Calculated properties

Within r²SCAN ΔSCF on r²SCAN+rVV10 geometries, a surface O atom (bonded to 2 Si, and to Al of the adsorbate; 1.5 Å below the adsorbate-free surface's top heavy atom) beside intact adsorbed AlCl3 on CH3-terminated amorphous SiO2 (4.1 Si-CH3 nm⁻²) (0.69 nm⁻² coverage) (remark: its lab check passed, but had no case like this; one small patch, and a learned potential made the glass) is found to have an O 1s binding energy (referenced to the vacuum level of the adsorbate-free surface, calibrated to one measured line) of 538.47 eV, an O 1s CLS relative to the substrate component of 1.13 eV, an initial-state term of ΔEB(O 1s) relative to the substrate line of 1.21 eV and a final-state (screening) contribution to the O 1s binding energy shift from the substrate line of -0.08 eV.

Within PBEsol ΔSCF on r²SCAN+rVV10 geometries, a surface O atom (bonded to H and Hf, and to Si of the adsorbate; 0.2 Å above the adsorbate-free surface's top heavy atom) beside intact adsorbed Si(nPr)Cl3 on hydroxylated m-HfO2(-111) with terminal and bridging OH coverages of 2.3 and 2.3 nm⁻² (0.76 nm⁻² coverage) (remark: its lab check passed, but had no case like this; at best metastable, as a reacted form is lower) is found to have an O 1s binding energy (referenced to the vacuum level of the adsorbate-free surface, calibrated to one measured line) of 538.06 eV and an O 1s CLS relative to the substrate component of 2.71 eV.